matlockite-type barium fluoride bromide [#129]
functional: r2SCAN
static εr: 9

trigonal Na2Nb2TeS3 [#156]
functional: r2SCAN
enthalpy of formation: -1.2 eV/atom

tetragonal CuBe2BS4 [#121], temperature: 300
functional: Boltzmann equation in PET-MAD, on a structure that the potential relaxed and DFT didn't
coherence fraction κC/κL at 300 K (MLIP, BTE): 3 %
4ph share of the total scattering rate of heat-carrying phonons at 300 K (phonon BTE with an ML potential): 6 %
Λ50 at 300 K (phonon BTE, MLIP): 175.5 nm

orthorhombic TbCrC2 [#62]
functional: r2SCAN
mass density: 8.05 g/cm³
formation energy ΔEcp relative to the most competing phases: 150 meV atom⁻¹
total DOS at the Fermi energy: 0.32 per eV per atom

orthorhombic Cs2HfP2 [#72]
functional: G₀W₀@r2SCAN
smallest vertical quasi-particle gap at the G₀W₀ level with an r²SCAN reference: 1.92 eV
G₀W₀/r²SCAN gap difference Eg(direct) − Eg(fundamental): 0.10 eV

orthorhombic ThOs2SiC [#63]
functional: r2SCAN, for the best-conducting or the mean polarisation
ħω_p of the lowest plasmon (most conductive polarisation or polarisation average): 17.64 eV

orthorhombic Na4CuAuSb2 [#58]
functional: HSE06
theoretical smallest direct gap: 0.91 eV

K2Li3TlO4 [P-1]
functional: r2SCAN
volume per atom: 14 Å³/atom

Rb2NaSc(BO3)2 [P-3m1]
functional: HSE06
enthalpy of formation: -2.5 eV/atom

In3Sn4P3S4 [P1]
functional: r2SCAN
ion-clamped dielectric constant: 11.83

monoclinic GaMoO4 [#12]
functional: r2SCAN+D4
static εr: 42

orthorhombic NiBeSi [#62]
functional: r2SCAN
enthalpy of formation: -0.3 eV/atom

hexagonal barium titanium trisulfide [#194]
functional: r2SCAN
enthalpy of formation: -1.9 eV/atom

cubic Ca3Hf2Ta2O12 [#201]
functional: r2SCAN
mass density: 6.89 g/cm³
cohesive energy per atom: 7.09 eV/atom

LuIr2Si2 [P4/nmm]
functional: linear response in r2SCAN
electron-phonon coupling constant λ: 0.69

hexagonal UMn3B2 [#191]
functional: r2SCAN
highest magnetic moment on any atom: 2.26 μB
magnetization: 0.62 T
absolute spin polarisation at the Fermi level: 49 %

tetragonal CsHgSb [#129]
functional: HSE06 with spin-orbit coupling
E_inv (HSE06, negative for inverted bands): 0.29 eV
HSE06+SOC band gap: 0.00 eV
HSE06 topological band gap: 0.00 eV

K2BeSnSb2 [Pm]
functional: r2SCAN
enthalpy of formation: -0.3 eV/atom

Ba3Au2F4 [Cmmm]
functional: r2SCAN+rVV10
volume per atom: 23 Å³/atom

orthorhombic stannous oxide [#45]
functional: r2SCAN, averaged at 300 K
avg. mh*: 0.91 m₀

orthorhombic Li4HgP2 [#31]
functional: r2SCAN
theoretical energy gap: 0.9 eV

cubic Cs2KBiF6 [#225]
functional: HSE06
theoretical smallest direct gap: 6.44 eV
mass density: 4.59 g/cm³
formation energy ΔEcp relative to the most competing phases: 6 meV atom⁻¹

Ba2TiSnO6 [Amm2]
functional: G₀W₀@r2SCAN
theoretical target G0W0 bandgap for the scissors-shifted spectrum: 4.14 eV
bandgap calculated with G0W0: 4.14 eV

Hg2WO4 [C2/c]
functional: r2SCAN+rVV10
mass density: 9.62 g/cm³
formation energy ΔEcp relative to the most competing phases: 10 meV atom⁻¹
cohesive energy per atom: 4.55 eV/atom

TlPbSeBr [P4/mmm]
functional: optB86b-vdW
mass density: 7.43 g/cm³
formation energy ΔEcp relative to the most competing phases: 115 meV atom⁻¹

orthorhombic Ca2MnAs2 [#36]
functional: r2SCAN
volume per atom: 24 Å³/atom

cubic K2AgAsCl6 [#225]
functional: r2SCAN+rVV10
net spin moment: 0.0 μB/atom

orthorhombic CaZnSi2 [#63]
functional: r2SCAN+rVV10
mass density: 3.60 g/cm³
cohesive energy per atom: 3.75 eV/atom
total DOS at the Fermi energy: 0.229 per eV per atom

tetragonal Bi3O2S3 [#139]
functional: r2SCAN+rVV10
net spin moment: 0.0 μB/atom

Janus SnSeS [#156]
functional: r2SCAN
minimum direct band gap in r2SCAN (starting point of the model): 1.76 eV

NaNbMoB6 [R3m]
functional: r2SCAN
mass density: 5.64 g/cm³
cohesive energy per atom: 5.99 eV/atom
total DOS at the Fermi energy: 0.08 per eV per atom

MoReO6 [Fm-3m]
functional: r2SCAN
red-green coordinate a* minus yellow-blue coordinate b*: 22